1. Cl in place of Al at the NiAl(110) / TaN(0001) (WC-type, Ta-terminated) coincidence interface, solute coverage 1 atom per 1.51 nm², 13:20 coincidence cell, 16.1° rotation, TaN strained 1.5% and -0.6%: RPBE (remark: the same calculation in r2SCAN missed its lab check; an idealized interface, with no sites tried inside the TaN; the conductor would break within itself first) Rice-Wang change in work of separation per solute atom, solute on the TaN fracture surface (negative if embrittling) -3.46 eV
2. interstitial hydrogen impurity just beneath the (110) face of molybdenum, H areal density 1.8 nm⁻², energetically preferred site in the top 2.15 Å of the solid: rev-vdW-DF2 lowest of the three vibrational frequencies of H (host atoms fixed) 943 1/cm, ν_mid(H) (middle of 3 modes, fixed host) 1365 1/cm, H vibrational frequency (highest of three modes, frozen lattice) 1509 1/cm
3. Br atom elimination from AlBr3 upon gas-phase electron capture to leave the AlBr2⁻ anion: r2SCAN-D4//ωB97X-D3(BJ) (remark: not checked against measurements) thermodynamic threshold (T = 0 K) 1.89 eV
4. non-crystalline In–Ga–Zn oxide with [In]:[Ga]:[Zn] = 1:2:1, O atom (bonded to 1 In and 2 Ga; 3.52 Å from the defect) at an O vacancy (charge 0; the missing O was bonded to 1 In, 1 Ga and 1 Zn; nearest metals Ga at 1.6 Å, Zn at 1.8 Å, In at 2.0 Å, Zn at 3.4 Å and Ga at 3.5 Å): DFT-r2SCAN (remark: not checked against measurements; a learned potential made the glass; with the core hole its sign may differ) initial-state O 1s core-level binding energy shift relative to the O average in the defect-free film 0.02 eV, initial-state chemical shift of the O 1s XPS binding energy from the same atom's defect-free value -0.06 eV